Computed values

Compound	Symmetry	Case	Theory	Result	measured
tetragonal GeSi$_2$N$_4$	No. 122	-	MACE-MPA-0 (machine-learned potential)	formation energy -0.70 eV atom⁻¹	-
orthorhombic BeZn$_2$	No. 38	-	PET-MAD-S 1.6 (machine-learned potential)	atomic volume 12.1 Å³/atom	-
tetragonal ordered Mg$_{0.6}$Zn$_{0.4}$Se	No. 139	-	r2SCANh	calculated minimum direct band gap 1.519 eV	-
willemite-II trisilicon tetranitride	No. 220	+3% biaxial strain in the (001) plane, other dimensions held	GFN1-xTB (tight binding)	CBM effective mass 0.78 m₀	Si3N4 (amorphous): electron mass 0.5 m_e (film, approximate value)